r2SCAN run on AgSc₂AsSe₂ (space group I4̄m2) (remark: without LO-TO splitting) finished: top zone-centre optical mode = 278 cm⁻¹
r2SCAN run on In₂GaAlTe₄ (space group C2) finished: formation energy per atom = -0.35 eV/atom
HSE06 run on Mg₃VO₄ (space group Cmmm) (remark: not the ground state) finished: V/N = 9.5 Å3/atom
r2SCAN run on zincblende magnesium selenide finished: mass per unit volume = 3.262 g/cm3, average nearest-neighbor distance ⟨dNN⟩ = 2.575 angstrom, lattice parameter a = 5.947 angstrom, mean Se-site bond distance (CN = 4) = 2.575 angstrom; vs experiment: MgSe (rock salt, Fm-3m): density = 4.21 g/cm³
HSE06 run on CaCu (space group R3̄m) finished: computed energy gap = 0.00 eV
PBEsol run on Zn₂SnGeO₆ (space group R3) finished: formation energy per atom = -1.60 eV/atom
r2SCAN+rVV10 run on SrAg2PbCl6 (space group R-3) finished: effective mass of electrons = 0.75 m0
PET-OMat-S (machine-learned potential) run on SrCa₂Al₂As₄ (space group C2/m) finished: B0 = 35 GPa
r2SCAN+D3(BJ) run on In₃GaSe₃S (space group R3m), +4.5% shear strain between [1-100] and [0001] finished: energy relative to the unstrained structure = 1.284 meV/atom, shear component of the stress tensor = 0.292 GPa
r2SCAN run on ordered Rb₂S₀.₅Se₀.₅ (space group P4/mmm) (remark: without LO-TO splitting) finished: top zone-centre optical mode = 159 cm⁻¹
MACE-MPA-0 (machine-learned potential) run on Co₂NiSi₃P₆ (space group C2), at 8 GPa finished: lowest zone-center optical phonon frequency (negative if imaginary) = 59.59 cm⁻¹
HSE06 run on ordered Ta₀.₅Nb₀.₅Mo₃ (space group P4/mmm) finished: V/N = 15.9 Å3/atom
r2SCAN run on Pb₄CdSTe₄ (space group R3̄m) finished: V/N = 31.7 Å3/atom
PBEsol run on vacancy-ordered double perovskite rubidium hexabromostannate, +2.25% biaxial strain in the (001) plane, other dimensions held finished: energy relative to the unstrained structure = 2.421 meV/atom, half-trace of the in-plane stress tensor (compression negative) = 0.532 GPa
HISS run on Zr₂HfN₃ (space group Immm), on the lattice of Zr2NbN3 finished: DOS within ~0.2 eV of EF = 0.255 states/eV per atom
N12 run on ScYTa₂O₈ (space group P2) (remark: doubtful) finished: hole effective mass (harmonic mean over directions) = 3.036 m0
PBEsol run on KGaGe (space group P6₃/mmc) finished: formation energy per atom = -0.20 eV/atom
r2SCAN run on L12 PtPd₃, -3% biaxial strain in the (001) plane, other dimensions held (remark: doubtful) finished: avg. Fermi velocity vF = 2.814 10⁵ m/s
HSE06 run on SrSn₂Bi (space group P4/mmm) (remark: doubtful) finished: avg. Fermi velocity vF = 6.453 10⁵ m/s
r2SCAN run on Ge₃TiO₈ (space group Pmmm) finished: mass per unit volume = 5.671 g/cm3, average nearest-neighbor distance ⟨dNN⟩ = 1.889 angstrom, lattice parameter a = 2.881 angstrom, b-axis length = 6.317 angstrom, c-axis length = 6.336 angstrom, mean Ti-site bond distance (CN = 6) = 1.935 angstrom
PET-OMat-S (machine-learned potential) run on Ti₄Al₃ (space group I4/mmm) finished: shear modulus (VRH average) = 35.20 GPa, modulus of elasticity (Hill average) = 94.55 GPa, elastic stiffness constant C11 = 171.5 GPa, elastic stiffness constant C12 = 41.66 GPa, elastic stiffness constant C13 = 89.79 GPa, elastic stiffness constant C33 = 118.0 GPa
LDA run on GaAl₃AsSb₃ (space group R3m) (remark: doubtful: it includes the strain energy of another functional's geometry) finished: formation energy per atom = -0.21 eV/atom
PBEsol run on Y₂NiAg (space group Amm2), +2.25% shear strain between [001] and [100] finished: lowest zone-center optical phonon frequency (negative if imaginary) = 98.90 cm⁻¹
r2SCAN+SOC run on NbTiMo₄ (space group P3m1) (remark: doubtful: the average over energy may be far from the value at the Fermi level itself, and can even change the other way) finished: DOS within ~0.2 eV of EF = 0.769 states/eV per atom